Calculated properties

With detailed balance with unit sticking on rev-vdW-DF2, we obtain for SiClI3 adsorbed on Si-terminated PtSi(011) (axes b < a < c) (remark: this method missed its lab check on binding energies; a pose with a barely broken bond is lower; some starts fell apart, so it may be short-lived) a log10 of the desorption rate constant in s⁻¹ (200 °C) of 10.5, a log10 of the desorption rate constant in s⁻¹ (300 °C) of 11.6 and a log10 of the desorption rate constant in s⁻¹ (400 °C) of 12.3.
With detailed balance with unit sticking on r2SCAN+rVV10//rev-vdW-DF2, we obtain for Ru(0001) with adsorbed CF3CHO (remark: the same calculation in rev-vdW-DF2 missed its lab check on binding energies) a log10 of the desorption rate constant in s⁻¹ (200 °C) of -1.8, a log10 of the desorption rate constant in s⁻¹ (300 °C) of 1.7 and a log10 of the desorption rate constant in s⁻¹ (400 °C) of 4.1.
With detailed balance with unit sticking on optB88-vdW//rev-vdW-DF2, we obtain for adsorbed SiH3N(CH3)2 on the Si termination of C49-TiSi2(021) (indexed with a < c < b) (remark: the same calculation in rev-vdW-DF2 missed its lab check on binding energies; the surface itself rearranges) a log10 of the desorption rate constant in s⁻¹ (200 °C) of 7.1, a log10 of the desorption rate constant in s⁻¹ (300 °C) of 9.2 and a log10 of the desorption rate constant in s⁻¹ (400 °C) of 10.6.
With detailed balance with unit sticking on rev-vdW-DF2, we obtain for CH3CH2CH3 adsorbed on Si-terminated hexagonal MoSi2(10-11) (remark: this method missed its lab check on binding energies) a log10 of the desorption rate constant in s⁻¹ (200 °C) of 11.9, a log10 of the desorption rate constant in s⁻¹ (300 °C) of 12.3 and a log10 of the desorption rate constant in s⁻¹ (400 °C) of 12.6.